Ba3CdN2O (space group P4/mmm) / r²SCAN / calculated minimum vertical band gap: 0.600 eV
InSnTe (indium tin telluride) (space group R-3m) / vdW-DF2 / atomic volume: 41.4 A^3/atom